First-principles data

With r2SCAN with HSE06 band edges, we obtain for a nitrogen atom occupying an oxygen lattice site (N_O) in alpha-Zn₂V₂O₇ (site 8f at 0.22 0.27 0.36) an unpaired-electron count n_unp at a net charge of +1 of 2, an unpaired-electron count n_unp at a net charge of 0 of 1 and an unpaired-electron count n_unp at a net charge of -1 of 0.00.

With r2SCAN+rVV10, we obtain for Cs₂GeSe₄(001) surface [C2/m, #12] (Se-terminated, with Cs beneath, from the bulk band edges) an electron affinity of 2.67 eV.

With r2SCAN+rVV10 with HSE06 band edges, we obtain for an actinium self-interstitial (Acᵢ) in AcCl₃ [P6₃/m, #176] a zero-phonon line (ZPL) for hole capture at q = +2 of 5.07 eV, a relaxation energy E_rel (hole capture, initial charge +2) of 0.58 eV, a mean energy of the phonons coupled to hole capture by a centre of charge +2 of 22 meV, a HR factor S, lower limit (h⁺ capture, charge state +2) of 25.8, a classical barrier for nonradiative hole capture in charge state +2 of 8.74 eV and a PL band maximum ħω_max for radiative capture of a VBM hole in charge state +2 of 4.49 eV.

With DFT-r2SCAN, we obtain for a dilute Ag solute in Pt₃Si [Pnma, #62] (remark: it replaces Si; with a chemical potential of -2.41 eV for the replaced atom) an E_sol relative to the pure solute element of 0.42 eV.